DFT results

SiH$_4$ adsorbate on tetragonal MoSi$_2$(112) (Si termination) precovered with CO at 9.7 nm⁻², supercell area of 1.24 nm² / rev-vdW-DF2 (remark: the surface itself rearranges; an adsorbed state may be short-lived; the layer has a lower arrangement that the search missed; may include a further rebuilding of the surface) / longest Si–H bond in the adsorbed species: 1.51 Å